Simulation summary

When hydrogen interstitial near the heterointerface of an amorphous La₂O₃ film on amorphous SiO₂ (1.6 Å into the amorphous La2O3 from interface 2, bonded to 1 La + 1 O at charge +1, bonded to 4 La at charge -1, Fermi level at the VBM of amorphous La2O3, against H2 molecules) is calculated with HSE06 (remark: one site in one model; not checked against measurements), the E_f (q = +1) is -3.39 eV.